PET-OMat-S (machine-learned potential) run on CaMgH4 in P21/m, neutral H vacancy (site 3 of 4), 24-atom cell, from the pure elements finished: defect formation enthalpy ΔHf = 1.39 eV
PBE run on Co2NiSi6 in I4/mmm, Pt substituting for Ni, 1 in 5 finished: D(E) averaged from about 0.4 eV below to about 0.4 eV above EF = 0.253 states/eV per atom
HSE06+D3(BJ) run on Sb4S3Se3 in Pm, sheet, 2 layers finished: E_vac − E_VBM = 5.48 eV
PBE0@PBE run on SnGeO4(100) surface in P-421m, d_slab = 4.6 Å finished: calculated direct band gap = 5.105 eV
PBEsol run on Cu2InAlO4(10-10) surface in P-3m1, d_slab = 10.6 Å finished: calculated bandgap energy = 0.45 eV
WC run on InAlO3 in R3m (remark: doubtful) finished: hole conductivity effective mass (directional harmonic mean) = 1.469 m_0
vdW-DF run on niobium disulfide (NbS2) in P-3m1, 2D sheet, 1-layer slab finished: energy of cleavage = 0.38 J/m^2
PBE run on magnesium metasilicate (MgSiO3) in R32 finished: me* = 0.38 m_0
LDA run on GaAlAs2(110) surface in Pmn21, d_slab = 7.2 Å finished: electron affinity = 3.98 eV
SevenNet-l3i5+D3(BJ) (machine-learned potential) run on Mg4Si3GeN8 in P1 finished: V/N = 10.9 Å^3/atom
PET-OMat-S (machine-learned potential) run on IrCoSi2 in P21, neutral Ir vacancy, vs. pure elements, 32 atoms/cell finished: defect formation enthalpy ΔHf = 1.16 eV
PBE run on AlBNSb in R3m finished: D(E) averaged from about 0.4 eV below to about 0.4 eV above EF = 0.138 states/eV per atom
LDA run on ZrSi2GeO8 in P2/m (remark: doubtful: it includes the strain energy of another functional's geometry) finished: formation energy per atom = -2.87 eV atom⁻¹
PBE run on WVN2 in P-3m1, (10-10) surface, 9.7 Å film finished: surface energy σ = 2.08 J/m^2
PBEsol run on manganese monogermanide (MnGe) in P213, (001) surface plane, d_slab = 4.7 Å finished: ⟨dNN⟩ = 2.377 Å, height difference between the highest and lowest nuclei in the film = 3.046 Å, shortest interatomic distance = 2.329 Å
PBE run on Ag3IBr2 in P-3m1 finished: a-axis lattice constant = 4.225 Å, lattice parameter c = 10.22 Å
PBEsol run on SrPtIn2 in Cmcm finished: calculated bandgap energy = 0.00 eV
vdW-DF-cx run on WSeTe in P63mc finished: calculated bandgap energy = 0.68 eV
PBE run on TiWAl6 in C2/m, neutral C interstitial, 24-atom cell finished: D(E) averaged from about 0.4 eV below to about 0.4 eV above EF = 0.320 states/eV per atom
r²SCAN run on Nb2CN(100) surface in Imm2, d_slab = 4.5 Å (remark: doubtful: it includes the strain energy of another functional's geometry) finished: surface energy σ = 2.92 J/m^2
HSE06@PBE run on GeSi2O6 in C2, neutral Si-on-Ge antisite defect, 36-atom simulation cell finished: calculated widest gap in the density of states around EF = 6.643 eV, calculated HOMO-LUMO energy gap ΔEHL = 6.643 eV
r²SCAN run on Zr3CN in R3c, neutral N vacancy, 30-atom simulation cell finished: average nearest-neighbor outward relaxation at the defect site = 0.080 Å, max. displacement of host atoms = 0.095 Å
WC run on hexagonal cadmium selenide(10-10) surface, d_slab = 15.2 Å (remark: doubtful: it includes the strain energy of another functional's geometry) finished: surface energy σ = 0.29 J/m^2
PBE+D4 run on HgZn2S2Se(100) surface in Imm2, d_slab = 5.9 Å finished: E_vac − E_VBM = 5.71 eV
HSEsol run on ScSbSTe2 in Cm, 2D sheet, N = 2 layers (remark: doubtful: the step to a band edge, which was taken from another method's bands, may not hold here) finished: calculated bandgap energy = 0.38 eV
PBE run on AlIn3Ga2Se6, 2D sheet (remark: doubtful) finished: E_vac − E_VBM = 5.82 eV
PBE run on MnFe2(0001) surface in P-3m1, d_slab = 4.8 Å finished: magnetic moment = 1.50 μB/atom
r2SCAN+D3(BJ) run on PdPtSTe in R3m finished: a-axis lattice constant = 3.802 Å, lattice parameter c = 18.96 Å, ρ_calc = 9.678 g/cm³, ⟨dNN⟩ = 2.470 Å, mean interlayer distance = 6.321 Å
PBE run on TiSnSe4, 2D sheet finished: electron work function = 5.72 eV
PBE+D3(BJ) run on Ga8Se5S3 in Cm finished: calculated widest gap in the density of states around EF = 1.040 eV, calculated HOMO-LUMO energy gap ΔEHL = 1.040 eV
PET-OMat-S (machine-learned potential) run on Si3Sn2Ge in Cm finished: V/N = 25.7 Å^3/atom
PBE run on Ga2AlBi3 in I-4m2 (remark: doubtful: it includes the strain energy of another functional's geometry) finished: formation energy per atom = 0.04 eV atom⁻¹